Simulation summary

PBE run on trigonal Mg3Sb2, neutral v_{Mg} (6-fold site), 30-atom host supercell, Sb-rich regime finished: formation enthalpy = 1.14 eV
r²SCAN run on Hf2Zr2N3 (R3m), neutral N vacancy (site 3 of 3), 28-atom cell, from the pure elements (remark: doubtful: it includes the strain energy of another functional's geometry) finished: formation enthalpy = 3.67 eV
revPBE run on rhombohedral CoPtSi4 (R-3m), neutral Pt_{i}, 24-atom supercell, referenced to the pure elements (remark: doubtful: it includes the strain energy of another functional's geometry) finished: formation enthalpy = 2.91 eV
PBEsol run on orthorhombic ordered Sn0.125Si0.375Ge0.5 (Amm2), neutral v_{Sn}, 32-atom supercell, referenced to the pure elements (remark: doubtful) finished: formation enthalpy = 1.83 eV